Computed values

Crystal  Symmetry  Case  Functional  Result
orthorhombic HfTaW2Si2  Fmm2, No. 42  -  r2SCAN meta-GGA  lattice constant a 5.057 Å; lattice constant b 8.725 Å; lattice constant c 8.492 Å; density 13.88 g/cm³; mean distance to the nearest neighbour 2.581 Å; mean distance from Ta to its 15 nearest neighbours 2.990 Å
NiO2 (nickel dioxide)  -  freestanding sheet  HSE06+D3  lattice constant a 2.764 Å; mean distance to the nearest neighbour 1.849 Å; height between the outermost atoms 1.868 Å